Mg2ZnSi (Amm2), (010) surface, 11.7 Å film
functional: HSE06
calculated energy band gap: 0.00 eV

Ni2Al2Se5 (P-3m1), 2D sheet, 2-layer stack
functional: r2SCAN+rVV10
remark: not the ground state; doubtful
calculated energy band gap: 0.00 eV

RhIn4 (P4/mmm), (001) surface, 6.0 Å thick
functional: TASK
calculated energy band gap: 0.00 eV

CaLa2Zn (P4mm), (110) surface, 12.9 Å thick
functional: r2SCAN+SOC
calculated energy band gap: 0.00 eV

TiMo3Ga2C2 (P3m1)
functional: r2SCAN+D3(BJ)-ATM
calculated energy band gap: 0.00 eV

WPt5Zn4 (P4/mmm)
functional: HSE03
calculated energy band gap: 0.00 eV

MgVN2 (R-3m), (11-20) surface, 8.7 Å thick
functional: r2SCAN
calculated energy band gap: 0.00 eV

In4AlP3Sb2 (Imm2)
functional: revM11
calculated energy band gap: 5.39 eV

La6Pt4CuAuIn6 (P-62m)
functional: r2SCAN+rVV10+SOC
calculated energy band gap: 0.00 eV

CoPdNi4 (P3m1), (11-20) surface, 6.3 Å thick
functional: r2SCAN
calculated energy band gap: 0.00 eV

Ti6CuGa2 (P-62m), (10-10) surface, 18.8 Å thick
functional: HSEsol
calculated energy band gap: 0.00 eV

GeSi5 (R32)
functional: HSE06
calculated energy band gap: 0.94 eV